Na<sub>3</sub>AcSb<sub>2</sub>Se<sub>6</sub> [C2/m, monoclinic]
functional: r2SCAN+rVV10
electron effective mass m<sub>e</sub>* along the b direction: 0.46 m_0
conduction-band effective mass 9° off the bc-plane normal: 0.61 m_0
conduction-band effective mass at 9° from the c axis: 2.9 m_0

BeCl<sub>2</sub> (beryllium chloride) [I4<sub>1</sub>/acd, tetragonal]
functional: r²SCAN
m<sub>e</sub>* (∥ ab): 0.96 m_0
electron effective mass along the c axis: 1.2 m_0